Simulation summary

DFT-PBEsol run on InF3 (indium(III) fluoride) (R-3c, rhombohedral), under biaxial strain of -1.5% in the (0001) plane finished: wavenumber of the lowest-lying optical phonon at the Brillouin zone centre (negative if imaginary) = 111.8 cm-1, direction-averaged optical dielectric constant = 2.371, mean long-wavelength refractive index = 1.540, Δn (ne − no) = 0.021; vs experimental value: unstrained InF3 (R-3c): refractive index 1.453 (at 589 nm, only one index listed)
r2SCAN+D3(BJ) run on C14H4S12 (P-1, triclinic) finished: distance from H to its farthest first-shell neighbor = 1.084 Å
DFT-PBEsol run on ZrMnO4 (P21/c), at 1.5 GPa finished: hole conductivity effective mass (directional harmonic mean) = 2.333 m₀, highest spin moment of any atom = 2.609 Bohr magnetons
DFT-PBEsol run on LaYbSe2S (Cmc21), +2.25% uniaxial strain along [010] (remark: 4f levels left out) finished: hole conductivity effective mass (directional harmonic mean) = 0.477 m₀, elastic strain energy = 2.078 meV atom⁻¹, σ (uniaxial, tension positive) = 1.249 GPa